polar orthorhombic (Pca21) HfO$_2$ with Mg on 3.12% of the cation sites and Mo on 3.12% of the cation sites, no applied stress, Hf$_{30}$MgMoO$_{64}$ quasirandom supercell (one configuration), homogeneous reversal via polar-spacer layer interchange by r²SCAN (remark: not checked against measurements) → energy of the reversed state relative to the start, with the dopants left in place -1.4 meV per formula unit, spontaneous polarization (half the charge switched along c) 50.8 μC/cm²
polar orthorhombic HfO$_2$ (space group 29) with cation-site In at 6.25% and compensating O vacancies on 1.56% of the O sublattice, film orientation (001), biaxial strain +2%, one Hf$_{30}$In$_2$O$_{63}$ SQS, switching path: uniform, via tetragonal by LDA (remark: not checked against measurements; the tetragonal structure is no minimum here, so the path may pass by others) → energy of the reversed state relative to the start, with the dopants left in place 0.9 meV per formula unit, spontaneous polarization (half the charge switched along c) 47.2 μC/cm²
polar orthorhombic (Pca21) Hf$_{0.5}$Zr$_{0.5}$O$_2$ with Sr on 6.25% of the cation sites and Ta on 12.5% of the cation sites, no applied stress, Hf$_{13}$Zr$_{13}$Ta$_4$Sr$_2$O$_{64}$ quasirandom supercell (one configuration), homogeneous reversal via polar-spacer layer interchange by PBEsol (remark: not checked against measurements) → energy of the reversed state relative to the start, with the dopants left in place 4.6 meV per formula unit, spontaneous polarization (half the charge switched along c) 50.8 μC/cm²